First-principles data

- Nb3N2 (R-3m): PET-MAD-S 1.6 (machine-learned potential) bulk modulus 231 GPa
- cubic Laves phase NaPt2, under an applied pressure of 2.5 GPa: PW91 bulk modulus 133 GPa
- trigonal B2NP (P3m1, no. 156): GGA-PBEsol bulk modulus 222 GPa
- trigonal TaNbMo2P4 (P3m1, no. 156): SevenNet-l3i5 (machine-learned potential) bulk modulus 209 GPa
- hexagonal tantalum(III) nitride (P6_3/mmc, no. 194): r²SCAN bulk modulus 359 GPa; vs expt.: TaN (phase not stated): bulk modulus = 288 GPa
- tetragonal Mg5S2Se2Te (I-4m2, no. 119): PET-OMat-S (machine-learned potential) bulk modulus 45 GPa
- Al2PCl2Br (P2/m): PET-OMat-S+D3(BJ) (machine-learned potential) bulk modulus 14 GPa
- trigonal Al3NPAs (P3m1, no. 156): PET-OMat-S (machine-learned potential) bulk modulus 87 GPa
- orthorhombic Co3Ag (Pmmm, no. 47): EAM (force field) bulk modulus 151 GPa
- Pt (Fm-3m): MACE-MPA-0 (machine-learned potential) bulk modulus 250 GPa; vs expt.: bulk modulus = 278.3 GPa (300 K)
- tetragonal Pt3Fe3Co2 (P-4m2, no. 115): PET-OMat-S (machine-learned potential) bulk modulus 138 GPa
- monoclinic Ag5In4Sn (Cm, no. 8): PET-OMat-S (machine-learned potential) (remark: doubtful: it relaxed to a cell whose proportions differ from the given one's by over 8%) bulk modulus 52 GPa
- trigonal PdNi2 (P-3m1, no. 164): EAM (force field) bulk modulus 144 GPa
- trigonal Cu2ClBr (P3m1, no. 156): PET-MAD-S 1.6 (machine-learned potential) bulk modulus 56 GPa
- rhombohedral Sb3Ga2PAs4 (R3m, no. 160): PET-OMat-S (machine-learned potential) (remark: doubtful: the cells may differ in a second way, such as a distortion that only some of them made, so their differences needn't come from the stated change) bulk modulus 44 GPa
- hexagonal W3ZrSe8 (P-6m2, no. 187): PBE+D3(BJ) bulk modulus 51 GPa
- tetragonal NbPtSi2 (P4/mmm, no. 123): PET-OMat-S (machine-learned potential) bulk modulus 181 GPa
- monoclinic InAg7O4 (C2/m, no. 12): MACE-MPA-0 (machine-learned potential) bulk modulus 41 GPa
- tetragonal Rb3BrI2 (P4/mmm, no. 123): PET-OMAD-S (machine-learned potential) bulk modulus 14 GPa
- trigonal CdBeSSe (P3m1, no. 156): PET-OMAD-S (machine-learned potential) bulk modulus 63 GPa
- trigonal CoCuAl (P3m1, no. 156): PET-OMat-S (machine-learned potential) bulk modulus 132 GPa
- orthorhombic ScTaB4 (Pmmm, no. 47): PET-OMAD-S (machine-learned potential) bulk modulus 222 GPa
- hexagonal MgCuP (P-62m, no. 189): PET-OMat-S (machine-learned potential) bulk modulus 95 GPa
- monoclinic FePt2Ni (P2/m, no. 10): EAM (force field) bulk modulus 208 GPa
- tetragonal NbP4 (P4/mmm, no. 123): MACE-MPA-0 (machine-learned potential) bulk modulus 131 GPa
- trigonal HfTiWN3 (P3m1, no. 156): PET-MAD-S 1.6 (machine-learned potential) (remark: doubtful: it relaxed to a cell whose proportions differ from the given one's by over 8%) bulk modulus 218 GPa
- cubic CuWMoAl (F-43m, no. 216): EAM (force field) bulk modulus 137 GPa
- Ga2AlAs3 (Imm2): GFN1-xTB (tight binding) bulk modulus 59 GPa
- Ge4Se3S (Pm-3m): MACE-MPA-0 (machine-learned potential) bulk modulus 63 GPa
- hexagonal InGaS2 (P-6m2, no. 187): PBE+D3(BJ) bulk modulus 32 GPa
- gallium monoarsenide: PBE+D3(BJ) bulk modulus 67 GPa; vs expt.: bulk modulus = 75 GPa (cubic)
- monoclinic CrSeO4 (C2/c, no. 15): SevenNet-l3i5 (machine-learned potential) bulk modulus 14 GPa